Simulation summary

## tetragonal LaMg2PN4 (I-42m)
DFT (r2SCAN) results
net magnetization: 0.0 μB per atom

## tetragonal CoNi12Ge3 (P4/mmm)
DFT-LDA results
bulk elastic modulus: 241 GPa

## tetragonal BaZnBi2 (I4/mmm), (105) face
DFT (r2SCAN) results
non-dissociative H2 adsorption energy with the r2SCAN functional: -0.15 eV

## defect chalcopyrite cadmium thiogallate (I-4)
r2SCAN+rVV10 results
bulk elastic modulus: 46 GPa

## trigonal Co2Al3 (P-3m1)
DFT (r2SCAN) results
spin polarization P of the electric current (P < 0 for minority spin): 31 %
minimum plasma frequency over all directions: 4.36 eV
plasma frequency maximized over polarization directions: 4.95 eV
ρλ: 10.2 10⁻¹⁶ Ω m²
ρ_0λ along the optimal transport axis: 9.4 10⁻¹⁶ Ω m²
resistivity times electron mean free path along the axis where the product is largest: 12.1 10⁻¹⁶ Ω m²

## hexagonal RbNi2In9 (P6/mmm), (10-10) face
DFT (r2SCAN) results
remark: on (10−10), nearest to Ni
H2 dissociation barrier starting from the gas-phase molecule at the r2SCAN level: 0.487 eV

## YbPd3B (Pm-3m)
DFT (r2SCAN) results
highest magnetic moment on any atom: 0.36 μ_B
volume magnetization μ_0M: 0.00 T
magnitude of the spin polarisation of the Fermi-level density of states: 0.00 %
min(E_non-FM) − E_FM: -19 meV per magnetic atom

## Cu2CdSnSe3S (Cm)
r2SCAN+rVV10 results
E_form: -0.5 eV atom⁻¹